Formula; System; Functional; Remark; Result
HCl on Si(110) terminated by one H atom per surface Si atom; coverage 0.80 per nm², intact; ωB97M-V//r²SCAN+rVV10; not checked against measurements; Ead (negative values indicate attraction to the surface) -0.14 eV
amorphous In-Ga-Zn oxide (In:Ga:Zn = 2:1:3); "O atom (bonded to 3 In and 1 Zn; 3.34 Å from the defect) at interstitial H (charge -1; as a hydroxyl; nearest metals In at 2.5 Å, Zn at 2.7 Å, In at 2.8 Å, In at 2.8 Å and In at 3.1 Å)"; LAK on r²SCAN geometries; "such values missed their lab check; a learned potential made the glass; it may ionize in a larger cell; metals trap two of the electrons, and in HSE06 such forms are almost never as stable as charge +1; includes a lasting rearrangement of the glass"; ¹⁷O QCC (C_Q) -3.78 MHz